{"formula": "a-In–Ga–Zn–O with cation ratio In:Ga:Zn = 1:1:2", "case": "O atom (bonded to 2 Ga and 1 Zn at 1.84 to 2.01 Å), melt-quench model no. 4, without defects", "xc": "DFT (r2SCAN)", "remark": "such values missed their lab check; a learned potential made the glass", "¹⁷O C_Q [MHz]": 3.84, "EFG asymmetry parameter η": 0.28}
{"formula": "a-InGaZnO₄ (cooling rate 270 K/ps)", "case": "O atom (bonded to 2 Ga and 1 Zn; 3.11 Å from the defect) at an O vacancy holding one H (charge +1; as H on metal; the missing O was bonded to 2 In and 2 Zn; nearest metals Zn at 1.8 Å, Zn at 1.8 Å, In at 2.6 Å, In at 2.7 Å and Ga at 2.8 Å)", "xc": "HSE06 on r²SCAN geometries", "remark": "such values missed their lab check; a learned potential made the glass", "¹⁷O C_Q [MHz]": 4.61}
{"formula": "indium gallium oxide (amorphous, 1 In per 1 Ga)", "case": "O atom (of a hydroxyl; neighbours In at 2.26 Å (which has 6 O), In at 2.28 Å (5 O), In at 2.33 Å (6 O); H at 0.980 Å; 0.98 Å from the defect) at interstitial H (charge +1; as a hydroxyl; nearest metals In at 2.7 Å, In at 2.7 Å, Ga at 2.8 Å, In at 2.8 Å and In at 2.9 Å)", "xc": "HSE06 on r²SCAN geometries", "remark": "such values missed their lab check; a learned potential made the glass; includes a lasting rearrangement of the glass", "¹⁷O C_Q [MHz]": -5.31, "EFG asymmetry parameter η": 0.30}
{"formula": "amorphous In-Ga-Zn oxide (In:Ga:Zn = 10:1:1)", "case": "O atom (bonded to 3 In; 3.75 Å from the defect) at interstitial H (charge -1; as a hydroxyl; nearest metals Ga at 2.4 Å, In at 2.8 Å, In at 3.0 Å, In at 3.1 Å and In at 3.1 Å)", "xc": "LAK on r²SCAN geometries", "remark": "such values missed their lab check; a learned potential made the glass; metals trap two of the electrons, and in HSE06 such forms are almost never as stable as charge +1; includes a lasting rearrangement of the glass", "¹⁷O C_Q [MHz]": 4.59}